Simulation summary

The (010) surface of BaSnS2 [P21/c] (5.9 Å film) was studied in AM05, where its CBM depth below vacuum equals 1.56 eV.

Within HSE06@PBE, a free-standing 2D crystal of Ga6Se5Te [Cm] (1 layer) (remark: doubtful) is found to have a CBM depth below vacuum of 3.36 eV.